| Crystal | Theory | Remark | Highest phonon wavenumber at q = 0 (without LO–TO splitting) [cm-1] |
|---|---|---|---|
| alpha-yttrium | PBE | without LO-TO splitting | 150 |